With r²SCAN+U shifted to the HSE06 gap, we obtain for MgMn(SeO4)2 (space group I-4m2) a threshold energy for direct absorption of 1 per micrometer of 4.90 eV, a calculated absorption onset energy minus bandgap of 0.74 eV, a threshold energy for direct absorption of 10 per micrometer of 5.56 eV, a direct contribution to the absorption coefficient at 589 nm of 0.00 per μm and a photovoltaic efficiency limit of a 0.5 μm film from direct optical transitions of 0.0 %.
With r²SCAN shifted to the HSE06 gap, we obtain for monoclinic silver pyrotungstate (space group C2/m) a threshold energy for direct absorption of 1 per micrometer of 3.38 eV, a calculated absorption onset energy minus bandgap of 0.16 eV, a threshold energy for direct absorption of 10 per micrometer of 3.60 eV, a direct contribution to the absorption coefficient at 589 nm of 0.00 per μm and a photovoltaic efficiency limit of a 0.5 μm film from direct optical transitions of 1.7 %.
With r²SCAN+rVV10 shifted to the HSE06 gap, we obtain for triclinic C8H12NNaO10 (space group P-1) a threshold energy for direct absorption of 1 per micrometer of 3.84 eV, a calculated absorption onset energy minus bandgap of 0.08 eV, a threshold energy for direct absorption of 10 per micrometer of 4.00 eV, a direct contribution to the absorption coefficient at 589 nm of 0.00 per μm and a photovoltaic efficiency limit of a 0.5 μm film from direct optical transitions of 0.2 %.
Calculations on CdInIO6 (space group P-31c) with r²SCAN shifted to the HSE06 gap yield a threshold energy for direct absorption of 1 per micrometer of 3.42 eV, a calculated absorption onset energy minus bandgap of 0.57 eV, a threshold energy for direct absorption of 10 per micrometer of 4.58 eV, a direct contribution to the absorption coefficient at 589 nm of 0.00 per μm and a photovoltaic efficiency limit of a 0.5 μm film from direct optical transitions of 1.6 %.
With r²SCAN shifted to the HSE06 gap, we obtain for monoclinic B4GaNa3O9 (space group P21/m) a threshold energy for direct absorption of 1 per micrometer of 6.87 eV, a calculated absorption onset energy minus bandgap of 0.50 eV, a threshold energy for direct absorption of 10 per micrometer of 7.67 eV, a direct contribution to the absorption coefficient at 589 nm of 0.00 per μm and a photovoltaic efficiency limit of a 0.5 μm film from direct optical transitions of 0.0 %.
Calculations on orthorhombic rubidium tetrathiotungstate (space group Pnma) with r²SCAN+rVV10 shifted to the HSE06 gap yield a threshold energy for direct absorption of 1 per micrometer of 2.90 eV, a calculated absorption onset energy minus bandgap of 0.14 eV, a threshold energy for direct absorption of 10 per micrometer of 3.15 eV, a direct contribution to the absorption coefficient at 589 nm of 0.00 per μm and a photovoltaic efficiency limit of a 0.5 μm film from direct optical transitions of 5.8 %.
Calculations on triclinic C14H30O22S2Zn (space group P-1) with r²SCAN+rVV10 shifted to the HSE06 gap yield a threshold energy for direct absorption of 1 per micrometer of 4.32 eV, a calculated absorption onset energy minus bandgap of 0.45 eV, a threshold energy for direct absorption of 10 per micrometer of 4.36 eV, a direct contribution to the absorption coefficient at 589 nm of 0.00 per μm and a photovoltaic efficiency limit of a 0.5 μm film from direct optical transitions of 0.0 %.
With r²SCAN shifted to the HSE06 gap, we obtain for Ac2MgGeO6 (space group P4/mmm) a threshold energy for direct absorption of 1 per micrometer of 5.63 eV, a calculated absorption onset energy minus bandgap of 0.50 eV, a threshold energy for direct absorption of 10 per micrometer of 6.48 eV, a direct contribution to the absorption coefficient at 589 nm of 0.00 per μm and a photovoltaic efficiency limit of a 0.5 μm film from direct optical transitions of 0.0 %.